Simulation summary

Calculations on the gas-phase dissociative electron attachment e⁻ + SnCl(OMe) → SnCl + OCH3⁻ with r2SCAN-D4//ωB97X-D3(BJ) (remark: not checked against measurements) yield a thermochemical threshold energy at 0 K of 1.92 eV.